RbBi₂(SeO₃)F₅ (space group P2₁/c) was studied in r2SCAN shifted to the HSE06 gap, where its refractive index in the long-wavelength limit equals 1.86, its high-frequency dielectric constant ε∞ equals 3.45, its RI at 589 nm equals 1.90, its long-wavelength Δn equals 0.071, its birefringence value (Δn) at λ = 589 nm equals 0.075 and its Vd equals 31.

rubidium protactinium plutonium oxide (Rb₃Pa₂PuO₉) (space group P3̄m1) was studied in r2SCAN, where its magnitude of the Pu spin magnetic moment with spin-orbit coupling equals 2.67 Bohr magnetons and its total ms (with SOC) equals 2.85 μB per formula unit.